| crystal | symmetry | method | volume per atom [Å3/atom] |
|---|---|---|---|
| InGa5Al2N2P6 | Cm | PET-OMAD-S (machine-learned potential) | 18.5 |
| MgSe₂TeZn₂ | Cm | DFT (PBEsol) | 25.5 |
| CdSTe₃Zn₃ | Amm2 | r2SCAN meta-GGA | 27.7 |
| Ag₄CaSb | F4̄3m | r2SCAN meta-GGA | 21.0 |